With GGA-PBEsol, we obtain for CoLaO3 [#62] a density of states N(E) averaged over approximately EF ± 0.4 eV of 0.829 states/eV per atom.